Calculated properties

HSE06 run on tetragonal Ba₂UMnS₂O₄ (I4/mmm) (remark: doubtful: it includes the strain energy of another functional's geometry) finished: mixing enthalpy with respect to Fm-3m Ba₂UMnO₆ and Fm-3m Ba₂UMnS₆ = 4.625 meV per atom